Simulation summary

| Formula | Space group | System | Functional | Result |
|---|---|---|---|---|
| OsOI2 | Immm | - | r2SCAN+rVV10 | DOS near EF (about ±0.2 eV) 0.360 states/eV per atom; ⟨vF⟩ 5.971 10⁵ m/s |
| laitakarite (Bi4Se2S) | - | under 3 GPa pressure | rVV10 | DOS near EF (about ±0.2 eV) 0.116 states/eV per atom |
| Mg2HfZrAu4 | P4/mmm | - | SCAN+rVV10 | DOS near EF (about ±0.2 eV) 0.463 states/eV per atom |
| MgLuPt2Al2 | P-3m1 | - | DFT-LDA | DOS near EF (about ±0.2 eV) 0.443 states/eV per atom |
| TiNiSi4 | R-3m | under uniaxial strain of -1.5% in the [11-20] direction | HSE06 hybrid DFT | DOS near EF (about ±0.2 eV) 0.264 states/eV per atom; elastic strain energy 1.538 meV atom⁻¹; uniaxial stress (tension positive) -2.376 GPa |
| SrRuZn | P-6m2 | - | MS2 | DOS near EF (about ±0.2 eV) 0.762 states/eV per atom; ⟨vF⟩ 3.633 10⁵ m/s |
| K2SnSTe2 | P3m1 | - | HSE06 hybrid DFT | DOS near EF (about ±0.2 eV) 0.719 states/eV per atom; single-crystal elastic constant C11 16.91 GPa; single-crystal elastic constant C12 31.08 GPa; single-crystal elastic constant C13 17.25 GPa; single-crystal elastic constant C33 54.70 GPa; single-crystal elastic constant C44 15.51 GPa |
| CaPtAs | P-6m2 | using the LaPtAs cell parameters | BLYP | DOS near EF (about ±0.2 eV) 0.489 states/eV per atom; ⟨vF⟩ 5.730 10⁵ m/s |